DFT results

Calculations on IrAsP (space group P21/c) with r2SCAN yield an EFG tensor eigenvalue Vzz for Ir of 20.6 ×10²¹ V/m², an EFG asymmetry parameter η at the Ir site of 0.65, an Ir NQCC (absolute value) of 406 MHz and a highest ν_NQR(Ir) of 216 MHz.

With r2SCAN, we obtain for Nb2V3Ir (space group P63/mmc) an EFG tensor eigenvalue Vzz for Nb of -0.16 ×10²¹ V/m² and an EFG tensor eigenvalue Vzz for V of 2.70 ×10²¹ V/m².

With r2SCAN, we obtain for YFeIr (space group Imma) an EFG tensor eigenvalue Vzz for Ir of -25.0 ×10²¹ V/m² and an EFG asymmetry parameter η at the Ir site of 0.39.

Calculations on Li2NbO3 (space group P-1) with r2SCAN yield an EFG tensor eigenvalue Vzz for Nb of -2.75 ×10²¹ V/m², an EFG asymmetry parameter η at the Nb site of 0.65, a Nb NQCC (absolute value) of 21.3 MHz and a highest ν_NQR(Nb) of 3.43 MHz.

Calculations on AgAuO2 (space group I4122) with r2SCAN yield an EFG tensor eigenvalue Vzz for Au of 19.0 ×10²¹ V/m², an EFG asymmetry parameter η at the Au site of 0.41, an Au NQCC (absolute value) of 252 MHz and a highest ν_NQR(Au) of 129 MHz.

With r2SCAN+rVV10, we obtain for Cs5Au2HCl (space group Cmcm) an EFG tensor eigenvalue Vzz for Au of 9.90 ×10²¹ V/m², an EFG asymmetry parameter η at the Au site of 0.81, an Au NQCC (absolute value) of 131 MHz and a highest ν_NQR(Au) of 72.2 MHz.

With r2SCAN, we obtain for AuSn2S (space group R-3m) an EFG tensor eigenvalue Vzz for Au of -23.2 ×10²¹ V/m², an EFG asymmetry parameter η at the Au site of 0.00, an Au NQCC (absolute value) of 307 MHz and a highest ν_NQR(Au) of 153 MHz.

With r2SCAN+rVV10, we obtain for AgPtTe4 (space group C2/m) an EFG tensor eigenvalue Vzz for Pt of 4.77 ×10²¹ V/m² and an EFG asymmetry parameter η at the Pt site of 0.08.